First-principles data

formula  case  theory  direction-averaged hole mass mh (harmonic mean) [m_e]  E(ε) − E(0) [meV/atom]  σ2D (uniaxial, tensile positive) [N/m]
WSeS  two-dimensional (2D) nanosheet, +0.75% uniaxial strain along the shortest lattice vector  GFN1-xTB (tight binding)  0.764  0.582  0.809